formula, symmetry, system, method, remark, result
HfZrTiSe6, "Cm, monoclinic", -, rev-vdW-DF2, -, N(E) within ~0.4 eV of E_F 0.248 states/eV per atom; excess enthalpy over a mechanical mixture of C2/m Zr2TiSe6 and C2/m Hf2TiSe6 0.173 meV per atom
Ni2VP3, Pmc21, -, GGA-PBEsol, -, N(E) within ~0.4 eV of E_F 0.453 states/eV per atom
MgNi2P2, "I4/mmm, tetragonal", "Mn_Ni, 1/10 substitution", r²SCAN, -, N(E) within ~0.4 eV of E_F 0.431 states/eV per atom
Pd3In, "Pm-3m, cubic", -, WC, -, N(E) within ~0.4 eV of E_F 0.785 states/eV per atom
WO2, "Fddd, orthorhombic", -, GGA-PBEsol, -, N(E) within ~0.4 eV of E_F 0.288 states/eV per atom
Pd3AuP8, "R-3, rhombohedral", "S_P (next to 1 P and 3 Pd), doped with 12.5% sulfur", r²SCAN, -, N(E) within ~0.4 eV of E_F 0.391 states/eV per atom
IrB3, "P63/mmc, hexagonal", -, mTASK, -, N(E) within ~0.4 eV of E_F 0.347 states/eV per atom
CaRhAl5, "P4/mmm, tetragonal", "La_Ca, 1/4 substitution", LDA (VWN), -, N(E) within ~0.4 eV of E_F 0.327 states/eV per atom
Sc4ZnPt7, "Imm2, orthorhombic", intermediate pair, rev-vdW-DF2, -, N(E) within ~0.4 eV of E_F 0.327 states/eV per atom
Mg7NiO8, "P4/mmm, tetragonal", "Cu_Mg (site 3 of 4), 1/28 substitution", GGA-PBEsol, "doubtful: the moment doesn't fit the electron count, so bands are partly filled on this k-mesh", N(E) within ~0.4 eV of E_F 0.136 states/eV per atom; spin polarisation in the vicinity of the Fermi level 15.70 %; total spin moment per cell 4.407 μB; largest atomic spin magnetic moment 1.067 μB
V2Co, I4/mcm, -, r²SCAN, -, N(E) within ~0.4 eV of E_F 1.096 states/eV per atom
Sn4GeSi3, R3m, -, r²SCAN, -, N(E) within ~0.4 eV of E_F 0.167 states/eV per atom
Fe4Pt5Ni, P4/mmm, -, HSEsol, -, N(E) within ~0.4 eV of E_F 0.423 states/eV per atom; spin polarisation in the vicinity of the Fermi level -49.91 %; largest atomic spin magnetic moment 3.479 μB
Ag7Cu, "I4/mmm, tetragonal", -, GGA-PBEsol, -, N(E) within ~0.4 eV of E_F 0.280 states/eV per atom
Au2Cu3Zn3, Pmmm, "neutral C interstitial, 32-atom cell", GGA-PBEsol, -, N(E) within ~0.4 eV of E_F 0.281 states/eV per atom
φ-AgIn2, I4/mcm, -, AM05, -, N(E) within ~0.4 eV of E_F 0.397 states/eV per atom
InB4Sb5, "Cm, monoclinic", "Li_i⁰, supercell size: 30 atoms", r²SCAN, -, N(E) within ~0.4 eV of E_F 0.184 states/eV per atom
TiMoS2Se2, P3m1, "P substituting for S (next to 3 Ti), 1 in 8", MGGAC, -, N(E) within ~0.4 eV of E_F 0.179 states/eV per atom
Sr2IrBiO6, "P-1, triclinic", -, GGA-PBEsol, not the ground state, N(E) within ~0.4 eV of E_F 0.506 states/eV per atom; spin polarisation in the vicinity of the Fermi level -20.52 %; Voigt–Reuss–Hill shear modulus 27.18 GPa; Young's modulus E in the Hill approximation 76.16 GPa; maximum zone-centre vibrational frequency of the computational cell 630.8 cm-1; largest atomic spin magnetic moment 0.531 μB
Hf2TaSn2Se10, C2/m, -, optB86b-vdW, -, N(E) within ~0.4 eV of E_F 0.224 states/eV per atom
Pt5Al, "Cmmm, orthorhombic", -, rev-vdW-DF2, -, N(E) within ~0.4 eV of E_F 0.724 states/eV per atom
NbPd9Al2, "P4/mmm, tetragonal", "Vac_Nb⁰, supercell size: 48 atoms", mTASK, "doubtful: the cells may differ in a second way, such as a distortion that only some of them made, so their differences needn't come from the stated change", N(E) within ~0.4 eV of E_F 0.472 states/eV per atom
HfRhNiZn, I-4m2, -, GGA-PBEsol, -, N(E) within ~0.4 eV of E_F 0.383 states/eV per atom
WNi4, "C2/m, monoclinic", "Pt_Ni, 1/24 substitution", HSE06, -, N(E) within ~0.4 eV of E_F 0.527 states/eV per atom
Ru3CoNi2Al6, "Amm2, orthorhombic", -, WC, doubtful, N(E) within ~0.4 eV of E_F 0.470 states/eV per atom
ordered TiCoNiGa0.5Al0.5, "P-4m2, tetragonal", -, r2SCAN+rVV10, -, N(E) within ~0.4 eV of E_F 0.315 states/eV per atom; spin polarisation in the vicinity of the Fermi level 39.45 %; largest atomic spin magnetic moment 1.414 μB
Mo2Cr3Fe, R-3m, "neutral Cr-on-Fe antisite, 24-atom cell", GGA-PBEsol, -, N(E) within ~0.4 eV of E_F 1.348 states/eV per atom
Mg4Pt2Ag, "R-3m, rhombohedral", "Vac_Ag⁰, supercell size: 28 atoms", HSE06, -, N(E) within ~0.4 eV of E_F 0.286 states/eV per atom
Zr4MoIr3, "I4/mmm, tetragonal", "Ru_Ir (site 2 of 2), 1/12 substitution", GGA-PBEsol, -, N(E) within ~0.4 eV of E_F 0.476 states/eV per atom
Zn3Cd2S3Se2, Immm, -, r²SCAN, -, N(E) within ~0.4 eV of E_F 0.138 states/eV per atom
Cu3BiTe4, "Fmm2, orthorhombic", -, r²SCAN, -, N(E) within ~0.4 eV of E_F 0.524 states/eV per atom
SrIr2O6, "P-31m, trigonal", "Pt_Ir, 1/6 substitution", r²SCAN, doubtful, N(E) within ~0.4 eV of E_F 0.446 states/eV per atom; spin polarisation in the vicinity of the Fermi level -13.25 %; largest atomic spin magnetic moment 0.905 μB